Compound; Symmetry; System; Theory; Remark; Result
Ba2Au2Sn; Immm; -; r2SCAN+SOC; doubtful: it includes the strain energy of another functional's geometry; E_form -0.79 eV per atom
monoclinic Tl2MgSiTeSe3; Cm, No. 8; -; DFT-PBEsol; -; "speed of sound (longitudinal, polycrystalline) 2.654 km/s; vt (polycrystal) 1.442 km/s; Debye temperature (elastic) 159.8 K"
cubic nickel germanate; Fd-3m, No. 227; Cu incorporated on the Ge sublattice, substituted fraction x = 1/8; DFT-PBEsol; -; energy of substitution 2.83 eV
monoclinic ZrHf3S7Se; Pm, No. 6; Nb incorporated on the Hf sublattice (site 2 of 3), substituted fraction x = 1/6; r2SCANh; -; computed occupied-unoccupied gap 0.000 eV
hexagonal ZnPtSc; P-62m, No. 189; -; DFT-r2SCAN; -; bulk modulus B0 129 GPa
thortveitite-type scandium pyrogermanate; -; (110)-oriented surface, film 15.4 angstroms in thickness; r2SCAN+D3(BJ)-ATM; -; conduction band minimum below the vacuum level 2.90 eV
A15 Nb3Si; -; Pt incorporated on the Si sublattice, substituted fraction x = 1/8; r2SCAN-L; -; near-Fermi-level density of states (DOS, window half-width ≈ 0.4 eV) 0.992 states/eV per atom
orthorhombic Ga4CoCa; Pmma, No. 51; neutral missing Co atom, pure-element reservoirs, 24-atom supercell; DFT-PBEsol; -; formation enthalpy 1.19 eV
rhombohedral InPt8Ca3; R3m, No. 160; Sn incorporated on the In sublattice, substituted fraction x = 1/4; optB88-vdW; doubtful: it includes the strain energy of another functional's geometry; energy of substitution 0.65 eV
monoclinic rubidium tetrachloroaurate; C2/c, No. 15; neutral Au self-interstitial, calculated in a cell of 36 atoms; DFT-r2SCAN; -; computed occupied-unoccupied gap 0.000 eV
orthorhombic V3SrO7; Pmmn, No. 59; -; DFT-r2SCAN; -; largest atomic spin magnetic moment 0.779 μB
ilmenite-type VCuO3; R-3, No. 148; Sb incorporated on the Cu sublattice, substituted fraction x = 1/8; DFT-r2SCAN; doubtful: two programs disagree under PBEsol; energy of substitution 0.78 eV
monoclinic barium calcium tungstate; C2/m, No. 12; (010)-oriented surface, film 8.8 angstroms in thickness; WC; doubtful: it includes the strain energy of another functional's geometry; surface energy γ 1.12 J/m²
monoclinic Zn2HgSSe2; Cm, No. 8; (010)-oriented surface, film 6.0 angstroms in thickness; r2SCAN+D4+SOC; -; conduction band minimum below the vacuum level 4.00 eV
rhombohedral NbSrO3; R-3c, No. 167; -; BEEF-vdW; -; near-Fermi-level density of states (DOS, window half-width ≈ 0.2 eV) 0.281 states/eV per atom
BaScIrO6; P312; neutral O vacancy, 27-atom cell; DFT-PBEsol; doubtful; "near-Fermi-level density of states (DOS, window half-width ≈ 0.4 eV) 0.386 states/eV per atom; spin polarization near EF 51.22 %; net spin magnetization integrated over the cell 4 μB; largest atomic spin magnetic moment 1.148 μB"
In3Ga2As4Sb; R3m; (11-20) surface, 8.5 Å film; HISS; -; computed Eg^dir 1.757 eV
trigonal ordered Ga0.875Al0.125N; P3m1, No. 156; Mg incorporated on the Ga sublattice (site 2 of 7), dopant: Mg, 3.57%; r2SCAN+rVV10; -; "computed largest energy gap near the Fermi level 2.478 eV; computed occupied-unoccupied gap 0.000 eV"
orthorhombic ReMoS2Te2; Imm2, No. 44; (110)-oriented surface, film 15.0 angstroms in thickness; DFT (LDA); doubtful: it includes the strain energy of another functional's geometry; surface energy γ 0.70 J/m²
Sc3Cu6Ga5; C2/m; neutral Sc vacancy (12-fold site), 28-atom cell, from the pure elements; r2SCAN+SOC; doubtful: it includes the strain energy of another functional's geometry; formation enthalpy 2.90 eV
Sc3CoIn; P63/mmc; (10-10) surface, 5.9 Å film; r2SCAN+rVV10; doubtful: it includes the strain energy of another functional's geometry; surface energy γ 1.24 J/m²
tetragonal In2BaSb; P4mm, No. 99; Ge incorporated on the In sublattice, substituted fraction x = 1/16; DFT-r2SCAN; -; energy of substitution 0.90 eV
tetragonal ScY2As2; P4/mbm, No. 127; Sb incorporated on the As sublattice, substituted fraction x = 1/12; DFT-PBEsol; -; energy of substitution 0.87 eV
PtPdAgB; R3m; -; PET-OMAD-S (machine-learned potential); -; "C44 51.18 GPa; Voigt-Reuss-Hill Poisson ratio ν_VRH 0.450; speed of sound (longitudinal, polycrystalline) 3.404 km/s; vt (polycrystal) 1.027 km/s; Debye temperature (elastic) 145.3 K"